Calculated properties

r²SCAN+rVV10 gives the (0001) surface plane of ordered MoSe0.5S1.5 (P3m1) (remark: from the mean of two unlike faces; about 0.4 eV less on a face of like energy) a semilocal electron affinity of 4.65 eV and a semilocal ionisation energy of 5.52 eV.

r²SCAN+rVV10 gives the (113) surface plane of BeAu2O4 (Fddd) a semilocal electron affinity of 5.60 eV and a semilocal ionisation energy of 6.48 eV.

r2SCAN meta-GGA gives the (111) surface plane of cubic lanthanum oxide (Ia-3) a semilocal electron affinity of 1.36 eV and a semilocal ionisation energy of 5.26 eV. When La2O3 (P-3m1) is measured, the electron affinity is 1.9 eV.

r²SCAN+rVV10 predicts that the (001) surface plane of sodium amidoborane (Pbca) has a semilocal electron affinity of 0.55 eV and a semilocal ionisation energy of 5.06 eV.